Calculated properties

| Formula | Space group | Method | Remark | Magnetization M [μ_B/atom] |
|---|---|---|---|---|
| cubic FrPaO3 | Pm-3m, no. 221 | r²SCAN+rVV10 | - | 0.00 |
| orthorhombic Ca3PbS4 | Pmmm, no. 47 | DFT-r2SCAN | - | 0.00 |
| orthorhombic CuZn2TeI3 | Pmm2, no. 25 | HSE06+D3 | - | 0.00 |
| tetragonal LaScGe | I4/mmm, no. 139 | r²SCAN+rVV10 | - | 0.34 |
| monoclinic Cs5GdO4 | P2_1/m, no. 11 | DFT-r2SCAN | the magnetic order is undecided | 0.70 |
| monoclinic Na3BaAcO4 | Cm, no. 8 | DFT-r2SCAN | - | 0.00 |
| monoclinic BiScO4 | P2/c, no. 13 | DFT-r2SCAN | - | 0.00 |
| tetragonal Ba2OTe | P4/nmm, no. 129 | DFT-r2SCAN | - | 0.00 |
| orthorhombic YBiF6 | Pmn2_1, no. 31 | DFT-r2SCAN | - | 0.00 |
| orthorhombic LaNiSi2 | Cmcm, no. 63 | DFT-r2SCAN | - | 0.00 |
| orthorhombic Cs2SnCl4 | Aea2, no. 41 | r²SCAN+rVV10 | - | 0.00 |
| YN | P63/mmc | DFT-r2SCAN | - | 0.00 |
| Y3Pb | Pm-3m | DFT-PBE | - | 0.34 |
| trigonal CeAlSi2 | P-3m1, no. 164 | DFT-r2SCAN | the magnetic order is undecided | 0.00 |
| orthorhombic La3Ru | Pnma, no. 62 | DFT-PBE | - | 0.00 |
| trigonal Y2CF2 | P-3m1, no. 164 | DFT-r2SCAN | - | 0.00 |
| thortveitite-type indium digermanate | C2/m, no. 12 | DFT-r2SCAN | - | 0.00 |
| orthorhombic LaPdBi | Pmmn, no. 59 | r²SCAN+rVV10 | - | 0.00 |
| cubic Sc3SnN | Pm-3m, no. 221 | DFT-r2SCAN | - | 0.00 |
| orthorhombic YNiGeSi | Cmcm, no. 63 | DFT-r2SCAN | - | 0.00 |
| Zr2AlGeBi2 | P-4m2 | DFT-r2SCAN | - | 0.00 |
| chalcopyrite lithium aluminum ditelluride | - | r²SCAN+rVV10 | - | 0.00 |
| Ta5Ga3 | P63/mcm | DFT-r2SCAN | the magnetic order is undecided | 0.04 |
| rhombohedral Pb2TeSe | R-3m, no. 166 | r²SCAN+rVV10 | - | 0.00 |
| tetragonal CsCo2P2 | I4/mmm, no. 139 | r²SCAN+rVV10 | - | 0.00 |
| millerite (nickel sulphide) | - | DFT-PBE | - | 0.00 |
| tetragonal CsRu2P2 | P4/mmm, no. 123 | r²SCAN+rVV10 | - | 0.00 |
| tetragonal tetratantalum hafnium pentacarbide | I4/m, no. 87 | DFT-r2SCAN | - | 0.00 |
| tetragonal Ta4SeS | P4mm, no. 99 | rev-vdW-DF2 | - | 0.00 |
| tetragonal Pt2PdSi | I4/mcm, no. 140 | DFT-r2SCAN | - | 0.00 |
| MgRu2Sb | Fm-3m | DFT-r2SCAN | - | 0.00 |
| KPtBr3 | P21/c | r²SCAN+rVV10 | - | 0.00 |